HfO2 (hafnium(IV) oxide) (Pca21, No. 29), V_{Hf}-Si_{Hf}, charge -4, C1 symmetry, atom: the defect's Si, with 4 O and 1 Hf as neighbours by r2SCAN meta-GGA → largest eigenvalue of the on-site force-constant matrix (all other atoms held fixed) 59.9 eV/Å², self-force constant along the middle principal axis with the rest of the lattice frozen 37.3 eV/Å², lowest eigenvalue of the single-atom Hessian (all other atoms frozen) 24.8 eV/Å²